First-principles data

Within SevenNet-0 (machine-learned potential), monoclinic AlCuSeS [Cm, No. 8] is found to have a B_0 of 67 GPa.
Within GW (G0W0@PBEsol), B2 RuV [Pm3̄m, No. 221] is found to have a theoretical band-gap energy of 0.00 eV. Experimentally, it has a band gap of 0 eV (CsCl type, a metal, no gap).